Simulation summary

- MnRhGeO₆ (P4₂nm): r2SCAN+U effective density of valence states at 300 K 3.3e+20 per cm³, distance to the next valence band of its spin 0.00 eV, distance to the valence top of the other spin 0.30 eV